DFT (r2SCAN) gives RbTlFeCrVO5(PO4) (space group C2/m) a cell volume per atom of 14.7 Å3/atom. r²SCAN+rVV10 gives Se (space group P-3m1) a magnetic moment of 0.00 Bohr magnetons per atom. DFT (r2SCAN) predicts that W5N6 (space group P63/mcm) has a ρ of 14.36 g cm⁻³, an E_coh per atom of 6.58 eV atom⁻¹ and a density of states at the Fermi level of 0.024 per eV per atom. DFT (r2SCAN) predicts that Ru2MnAl (space group Fm-3m) has a largest local moment of 2.97 μ_B, a saturation magnetization of 0.00 T, a modulus of the electron spin polarization P(E_F) of 0.00 % and an E(lowest non-FM order) − E(FM) of -68 meV per magnetic atom. DFT (r2SCAN) predicts that CaNdNi6 (space group R-3m) has a cell volume per atom of 14.5 Å3/atom. DFT (r2SCAN) gives Lu2ZrO5 (space group P21/c) a calculated energy band gap of 4.38 eV. DFT (r2SCAN) predicts that Th3Zr2Sb2S (space group P4/mmm) has a ρ of 9.01 g cm⁻³, an E_compound − E_competing phases of 89 meV/atom, an E_coh per atom of 5.67 eV atom⁻¹ and a density of states at the Fermi level of 0.86 per eV per atom. DFT (r2SCAN) predicts that AlSi6 (space group Imma) has a cell volume per atom of 20.1 Å3/atom.